First-principles data

crystal, functional, remark, valence-band offset ΔE_v (barrier for holes) [eV]
a-Si0.8Al0.2O1.38N0.35/4H-SiC interface, r2SCAN with hybrid band edges, a learned potential made the glass, 2.08